First-principles data

hexagonal WS2(0001)/trigonal CaMg2N2(0001) interface by r²SCAN+rVV10 => work of separation 0.521 J/m², shortest distance across 2.84 Å, interface dipole 0.995 eV
hexagonal Zn(0001)/zircon-type ThSiO4(110) stack, coincidence cell 2 by r²SCAN+rVV10 with HSE06 band edges (remark: this method failed a lab check: a barrier's change between two metals on one substrate) => electron barrier 2.07 eV, hole barrier 4.73 eV
orthorhombic BaB2Se6(001) on hexagonal MoTe2(0001) by r²SCAN+rVV10 with HSE06 band edges => valence offset (film less substrate) -0.923 eV, conduction offset (film less substrate) 0.459 eV
I4/mmm Ba2HfS4(110) on R-3 Ba2BiSbO6(01-12) by r²SCAN+rVV10 => shortest distance across 1.95 Å
rhombohedral RbLuS2(10-11)/cubic Si(100) interface, coincidence cell 2 by r²SCAN+rVV10 => work of separation 0.865 J/m², shortest distance across 2.22 Å, interface dipole -2.14 eV
I4/mcm Ta2B(001) on P63/mmc AuSn(10-10) by r²SCAN+rVV10 => work of separation 2.94 J/m², shortest distance across 2.79 Å, contact potential 0.700 eV
vertical WTeSe/PtS2 heterostructure of monolayers by r²SCAN+rVV10 => binding energy 16.1 meV/Å², spacing 3.41 Å, interface dipole -0.0599 eV
delafossite PtCoO2(0001)/cubic RuSi(100) stack by r²SCAN+rVV10 with HSE06 band edges (remark: this method failed a lab check: a barrier's change between two metals on one substrate) => electron barrier 0.421 eV, hole barrier 0.275 eV
trigonal GeO2(10-10) on wurtzite-derived Mg2PN3(100) by r²SCAN+rVV10 with HSE06 band edges => valence offset (film less substrate) -0.802 eV, conduction offset (film less substrate) -0.519 eV
Np4Ru7Sb6 [Im-3m] by r2SCAN => net moment 0.85 μB/atom
C2/m Ni3Sn4(20-1) on Pbcn MgTe2O5(010) by r²SCAN+rVV10 => shortest distance across 2.05 Å, interface dipole 0.451 eV
orthorhombic Ir2Si(001)/orthorhombic In4Se3(100) stack, coincidence cell 2 by r²SCAN+rVV10 with HSE06 band edges (remark: this method failed a lab check: a barrier's change between two metals on one substrate) => electron barrier 0.383 eV, hole barrier 0.240 eV
cubic SrTiO3(100)/orthorhombic PtGeSe(010) interface by r²SCAN+rVV10 => shortest distance across 3.25 Å
Pm-3m Pd3Sn(100) on Fd-3m C(100) by r²SCAN+rVV10 with HSE06 band edges (remark: this method failed a lab check: a barrier's change between two metals on one substrate) => electron barrier 4.21 eV, hole barrier 1.09 eV
orthorhombic NiGe(101)/anti-K2NiF4-type Ca4P2O(101) interface by r²SCAN+rVV10 => shortest distance across 2.37 Å, interface dipole 2.56 eV
CrRh–amorphous ZrO2 interface by r2SCAN (remark: a learned potential made the glass) => work function of the parted electrode 4.32 eV, unrelaxed work of separation 2.56 J/m²